Simulation summary

Task: estimate the LAK with a full core hole on r2SCAN geometries result for an O atom (neighbours Ga at 1.88 Å (which has 4 O), Ga at 1.96 Å (5 O), In at 2.20 Å (5 O), Zn at 2.37 Å (5 O)) in amorphous In-Ga-Zn oxide (In:Ga:Zn = 1:3:2) (defect-free, quenched sample 5, 1 eV broadening, energy scale calibrated to ZnO's measured peak) (remark: not checked against measurements; a learned potential made the glass).
Answer: σ$_{peak}$ (O K-edge absorption, 1st of 3 peaks) 1.09 Mb, absolute height of the 2nd of 3 peaks in the oxygen K-edge absorption spectrum 0.81 Mb and oxygen K-edge X-ray absorption cross section at peak 3 of 3 0.73 Mb